Calculated properties

## zinc-blende gallium monophosphide, gallium-site molybdenum (Mo_Ga), in the q = -1 charge state
GGA-PBEsol results
remark: from a small supercell, whose images affect the defect strongly
separation between the molybdenum atom and each of its 4 nearest phosphorus atoms: 2.31 Å
Mo–P stretching force constant for the 4 nearest P neighbors: 10.8 eV/Å²

## zinc-blende indium monophosphide (space group F-43m, cubic), indium-site molybdenum (Mo_In), charge state +1, 2 unpaired electrons
GGA-PBEsol results
separation between the molybdenum atom and each of its 4 nearest phosphorus atoms: 2.36 Å
Mo–P stretching force constant for the 4 nearest P neighbors: 8.6 eV/Å²